First-principles data

molybdenum mononitride (MoN) in Pnma, #62, dissolved Cu, element-rich limits at μi = μi(pure element) or where a vacancy formation energy reaches zero, other compounds neglected; PBEsol on r2SCAN geometries (remark: the same calculation in r2SCAN missed its lab check; the perfect host can distort, which makes this less sure; this route is in doubt); activation energy for Mo-vacancy-mediated diffusion at equilibrium under Mo-rich conditions, referenced to the most stable site: 3.68 eV; equilibrium activation energy Q for diffusion via Mo vacancies in the N-rich limit, measured from its lowest-energy site: 2.61 eV
dimolybdenum nitride (Mo2N) in I4_1/amd, #141, dissolved Ag, element-rich limits at μi = μi(pure element) or where a vacancy formation energy reaches zero, other compounds neglected; r2SCAN (remark: this method missed its lab check; the host's order may not be its lowest; the perfect host can distort, which makes this less sure; may not be converged with the cell's size; this route is in doubt); activation energy for Mo-vacancy-mediated diffusion at equilibrium under Mo-rich conditions, referenced to the most stable site: 3.16 eV; equilibrium activation energy Q for diffusion via Mo vacancies in the N-rich limit, measured from its lowest-energy site: 3.14 eV